Simulation summary

We ran DFT-PBEsol on CoMn(100) surface in #51 (9.7 Å film) and found that its electronic DOS in a window of about ±0.2 eV centered on the Fermi energy is 1.325 states/eV per atom.
When AsMo3 in #223 is calculated with DFT (LDA), the volume per atom is 15 Å³ per atom.
We ran DFT (r2SCAN) on NbNiO4 in #12 and found that its enthalpy of formation is -2.0 eV/atom.
When Cr at the Ru position in CsCl-type ruthenium monosilicide (1 in 16) is calculated with DFT (r2SCAN), the energy of substitution is 1.3 eV.
We ran HSE12+SOC on the (11-20) surface of Mg2Zn3S4Te in R3m (3.9 Å film) and found that its theoretical bandgap energy is 3.6 eV.
When ZrTiB in Cm is calculated with SevenNet-l3i5 (machine-learned potential), the enthalpy of formation is -0.4 eV/atom.
When Sr2InGa3S8 in P222 is calculated with DFT-PBEsol, the volume per atom is 23 Å³ per atom.
When a neutral Pd monovacancy in BaGePdSi2 in #107 (45-atom cell) is calculated with DFT-PBEsol, the electronic DOS in a window of about ±0.4 eV centered on the Fermi energy is 0.361 states/eV per atom.
When Sn at the Si position in B20 nickel monosilicide (1 in 16) is calculated with DFT (LDA) (remark: doubtful: it includes the strain energy of another functional's geometry), the energy of substitution is 1.6 eV.
We ran DFT-PBEsol on the (001) surface of cupric tungstate (CuWO4) in #14 (5.3 Å film) (remark: not the ground state) and found that its electron affinity χ is 6.6 eV.
When Pb substituting for Al (site 6 of 6) in Al6P3As2Sb in Pm (1 in 12) is calculated with DFT (LDA) (remark: doubtful), the net spin magnetisation per cell is 0.000 Bohr magnetons and the largest on-site spin moment is 0.000 Bohr magnetons.
We ran MS1 on Ba at the Rb position in LiRbTe in #129 (1 in 16) and found that its largest on-site spin moment is 0.070 Bohr magnetons.
When a neutral Y vacancy (next to 1 P, 2 Sb and 3 Te) in Y8Sb3PTe4 in R-3m (32-atom cell, from the pure elements) is calculated with SevenNet-l3i5 (machine-learned potential), the E_f is 1.9 eV.
We ran PET-OMAD-S (machine-learned potential) on Cl6InRbSn in #149 (remark: without LO-TO splitting) and found that its highest-frequency Γ mode without LO–TO splitting is 254 cm-1.
We ran DFT-PBEsol on Ba8LaO10Y in #75 and found that its electronic DOS in a window of about ±0.4 eV centered on the Fermi energy is 0.211 states/eV per atom and its mixing energy relative to Ba4LaO5 and Ba4YO5 in the I4 structure is -0.415 meV/atom.
When Al at the Mn position in HMnNiO3 in #36 (1 in 4) is calculated with DFT (r2SCAN), the net spin magnetisation per cell is 4 Bohr magnetons and the largest on-site spin moment is 3.376 Bohr magnetons.
When Hg at the Cd position in a sheet of cadmium diiodide (CdI2) (1 in 16) is calculated with hybrid DFT (HSE06), the electron affinity χ is 4.1 eV.
We ran DFT-PBEsol on B4RuU(010) surface in #65 (9.3 Å film) and found that its work function Φ is 3.2 eV.
When the (001) surface of BeTl2GeTe4 in I-42m (16.4 Å film) is calculated with DFT (r2SCAN), the surface energy σ is 0.5 J/m^2.
When GaPdRuZr(100) surface in #119 (4.2 Å film) is calculated with r2SCAN+D3(BJ)-ATM, the work function Φ is 3.9 eV.
We ran HISS on Pb6Se5Te(010) surface in #12 (13.1 Å film) and found that its theoretical minimum direct band gap is 1.636 eV.
We ran MS-PBEl on a neutral Ag antisite on the Pt site in AgGaPdPt in #99 (32-atom cell) and found that its electronic DOS in a window of about ±0.4 eV centered on the Fermi energy is 0.272 states/eV per atom.
We ran MS0 on the (100) surface of HfZrCoSi2 in I-4m2 (3.8 Å film) and found that its electronic DOS in a window of about ±0.2 eV centered on the Fermi energy is 0.408 states/eV per atom, its spin polarisation near the Fermi level is 6.18 % and its largest on-site spin moment is 1.191 Bohr magnetons.
We ran DFT-PBEsol on CuSeY2 in #63 (remark: without LO-TO splitting) and found that its highest-frequency Γ mode without LO–TO splitting is 227 cm-1.
When Si at the P position in Na2PSe3 in #64 (1 in 4) is calculated with DFT (r2SCAN), the energy of substitution is 0.3 eV.
We ran DFT (r2SCAN) on AsS2Y3(10-10) surface in #164 (3.4 Å film) (remark: doubtful) and found that its electronic DOS in a window of about ±0.2 eV centered on the Fermi energy is 0.099 states/eV per atom.
When Ga2IrSc(110) surface in #63 (7.7 Å film) is calculated with r2SCAN+rVV10, the work function Φ is 3.6 eV.
We ran r2SCAN+D4 on a neutral Sb antisite on the Al site in AlAsInSb in #115 (32-atom cell, from the pure elements) (remark: doubtful: it includes the strain energy of another functional's geometry) and found that its E_f is 2.1 eV.
We ran r2SCAN+D3(BJ)-ATM on AgBaIn6 in #123 and found that its electronic DOS in a window of about ±0.4 eV centered on the Fermi energy is 0.312 states/eV per atom.
When chalcopyrite magnesium germanium diphosphide is calculated with DD-r2SCANH, the theoretical largest spacing between adjacent energy levels near the Fermi level is 2.276 eV and the theoretical gap between the highest occupied and lowest unoccupied levels is 2.276 eV. Experiment gives MgGeP2 (sphalerite, F-43m) a band gap of 2.0 eV.
When Pb at the Ga position in Ga3La in #194 (1 in 18) is calculated with rMS-RPBEl (remark: doubtful: it includes the strain energy of another functional's geometry), the energy of substitution is 0.7 eV.
When IrPtTi in #194 is calculated with vdW-DF3-opt2, the electronic DOS in a window of about ±0.2 eV centered on the Fermi energy is 0.648 states/eV per atom.